Simulation summary

* SrPd4Si2 (P42/mnm): r²SCAN energy of formation -0.71 eV per atom
* Cs4K3NaBr8 (R-3m): r²SCAN+rVV10 energy of formation -1.95 eV per atom